Computed values

When a Ga atom (bonded to 4 O; 2.41 Å from the defect) at interstitial H (charge -1; as H on metal; nearest metals Ga at 1.5 Å, Ga at 2.4 Å, Ga at 3.1 Å, Ga at 3.2 Å and Ga at 3.3 Å) in Ga<sub>2</sub>O<sub>3</sub> in the amorphous phase is calculated with r²SCAN (remark: such values missed their lab check; a learned potential made the glass; usually not the lowest form at this charge; the sign means little, as η is near 1), the ⁷¹Ga quadrupolar coupling constant C_Q is -10.6 MHz and the η (EFG) is 0.98.